Simulation summary

We ran optPBE-vdW on a TaPd2(001) slab in I4/mmm, no. 139 (4.2 Å thick film) and found that its DOS within ~0.2 eV of EF is 1.380 states/eV per atom.